crystal; case; theory; remark; result
CH2NH2* dissociation into CH2* and NH2* on the Co/Si-terminated CoSi2(110) surface; -; r²SCAN+rVV10//rev-vdW-DF2; the same calculation in rev-vdW-DF2 missed its lab check; ETS − EIS, with the adsorbed reactant as initial state 1.06 eV
the reaction SiF2I2* → SiF2I* + I* on Si-terminated hexagonal MoSi2(10-11); -; r²SCAN+rVV10//rev-vdW-DF2; the same calculation in rev-vdW-DF2 missed its lab check; "ETS − EIS, with the adsorbed reactant as initial state 0.41 eV; saddle-point energy with respect to the gaseous reactant -0.15 eV"
reaction Ru(CH3)Cp(CO)2* → RuCp(CO)2* + CH3* on Ru(0001) precovered with 7.5 NH per nm²; 1.59 nm² of surface per periodic cell; optB88-vdW//rev-vdW-DF2; "the same calculation in rev-vdW-DF2 missed its lab check on clean surfaces' barriers; the layer has a lower arrangement that the search missed"; "ETS − EIS, with the adsorbed reactant as initial state 1.00 eV; saddle-point energy with respect to the gaseous reactant -1.02 eV; coverage-induced shift of the transition-state energy from its clean-surface value, both relative to the gas phase 1.18 eV"
reaction Ni(acac)2* → Ni(CH3C(O)CHC(CH2)O)(acac)* + H* on Ni/Si-terminated NiSi(010) (axes b < a < c); acac: acetylacetonate; rev-vdW-DF2; "this method missed its lab check; the barrier may be far too high, as the path may not begin at the reactant's lowest pose"; "ETS − EIS, with the adsorbed reactant as initial state 1.06 eV; saddle-point energy with respect to the gaseous reactant -2.70 eV"
the reaction PH2* → PH* + H* on Al-terminated Ni2Al3(10-11); -; r²SCAN+rVV10//rev-vdW-DF2; the same calculation in rev-vdW-DF2 missed its lab check; ETS − EIS, with the adsorbed reactant as initial state 0.99 eV
the reaction CH3OH* → CH3O* + H* on Rh(111) precovered with 11.9 F per nm²; 1.01 nm² cell; RPBE//rev-vdW-DF2; -; "ETS − EIS, with the adsorbed reactant as initial state 2.16 eV; activation energy of the reverse reaction from the separately adsorbed products 0.52 eV; saddle-point energy with respect to the gaseous reactant 1.71 eV; coverage-induced shift of the transition-state energy from its clean-surface value, both relative to the gas phase 0.80 eV"
the reaction Al(CH3)2* → Al(CH3)* + CH3* on Al/Cu-terminated θ-CuAl2(101); -; r²SCAN+rVV10//rev-vdW-DF2; the same calculation in rev-vdW-DF2 missed its lab check; ETS − EIS, with the adsorbed reactant as initial state 0.32 eV
dissociation of adsorbed Ir(cod)(Cp) into adsorbed Ir(cyclo[CH2CH2CHCHCH2CHCHCH])(Cp) and adsorbed H on Ir(100); cod: 1,5-cyclooctadiene; optB88-vdW//rev-vdW-DF2; the same calculation in rev-vdW-DF2 missed its lab check; "ETS − EIS, with the adsorbed reactant as initial state 0.67 eV; saddle-point energy with respect to the gaseous reactant -1.04 eV"
Al(CH3)3(a) → Al(CH3)2(a) + CH3(a) on Mo(321) precovered with 3.0 × 10¹⁴ (CH3)3CN/cm²; 1.67 nm² of surface per periodic cell; r²SCAN+rVV10//rev-vdW-DF2; "the same calculation in rev-vdW-DF2 missed its lab check on clean surfaces' barriers; it may split as it lands; the layer has a lower arrangement that the search missed; the layer rearranges into a higher form than its reference, and a lower one may exist; the search may have missed a lower arrangement of the layer"; ETS − EIS, with the adsorbed reactant as initial state 0.19 eV
dissociation of adsorbed C2H2 into 2 CH* on Al/Co-terminated CoAl(110) precovered with 4.4 CO nm⁻²; 0.91 nm² of surface per periodic cell; optB88-vdW//rev-vdW-DF2; the same calculation in rev-vdW-DF2 missed its lab check on clean surfaces' barriers; "ETS − EIS, with the adsorbed reactant as initial state 1.76 eV; activation energy of the reverse reaction from the separately adsorbed products 1.01 eV; coverage-induced shift of the transition-state energy from its clean-surface value, both relative to the gas phase 0.23 eV"
reaction Mo(CH3NCH2)(N(CH3)2)* → Mo(N(CH3)2)* + CH3NCH2* on Si-terminated Mo3Si(110) precovered with 14.8 Si per nm²; 1.35 nm² of surface per periodic cell; rev-vdW-DF2; "this method missed its lab check on clean surfaces' barriers; the surface itself rearranges; the layer has a lower arrangement that the search missed; the saddle has no imaginary mode on a rigid slab"; "ETS − EIS, with the adsorbed reactant as initial state 0.54 eV; activation energy of the reverse reaction from the separately adsorbed products 1.32 eV"
the reaction AlI3* → AlI2* + I* on Al-terminated Al3Ti(110) precovered with 17.9 Ti per nm²; 1.4 nm² cell; r²SCAN+rVV10//rev-vdW-DF2; "the same calculation in rev-vdW-DF2 missed its lab check on clean surfaces' barriers; the surface itself rearranges; the program warned about an electronic state; an adsorbate has partly split; it may split as it lands; the saddle is mainly another motion than the bond's breaking; further bonds break past the saddle"; ETS − EIS, with the adsorbed reactant as initial state 0.07 eV
AlFI2* → AlI2* + F* on D0₂₃-ZrAl3(110), Al-terminated; -; rev-vdW-DF2; this method missed its lab check; "ETS − EIS, with the adsorbed reactant as initial state 0.45 eV; saddle-point energy with respect to the gaseous reactant -2.17 eV"
CH2* dissociation to CH* + H* on the Si-terminated (011) surface of MnP-type RhSi, axes ordered b < a < c, with a precoverage of 12.6 Si per nm²; 1.58 nm² of surface per periodic cell; optB88-vdW//rev-vdW-DF2; "the same calculation in rev-vdW-DF2 missed its lab check on clean surfaces' barriers; the search may have missed a lower arrangement of the layer"; "ETS − EIS, with the adsorbed reactant as initial state 1.42 eV; activation energy of the reverse reaction from the separately adsorbed products 1.81 eV; coverage-induced shift of the transition-state energy from its clean-surface value, both relative to the gas phase -0.77 eV"
Cl loss from WCl5* to give WCl4* and Cl* on the Si-terminated (112) facet of tetragonal-phase WSi2 already carrying 5.6 I adatoms per nm²; 1.24 nm² of surface per periodic cell; r²SCAN+rVV10//rev-vdW-DF2; "the same calculation in rev-vdW-DF2 missed its lab check on clean surfaces' barriers; the surface itself rearranges; the layer rearranges into a higher form than its reference, and a lower one may exist; the layer has a lower arrangement that the search missed; may include a further rebuilding of the surface"; ETS − EIS, with the adsorbed reactant as initial state 0.28 eV
adsorbed HI splitting into H* and I* on the Al/Sc-terminated Al3Sc (111) facet precovered with 6.0 I per nm²; 1.16 nm² of surface per periodic cell; RPBE//rev-vdW-DF2; -; "ETS − EIS, with the adsorbed reactant as initial state 0.66 eV; activation energy of the reverse reaction from the separately adsorbed products 1.18 eV; saddle-point energy with respect to the gaseous reactant 0.70 eV"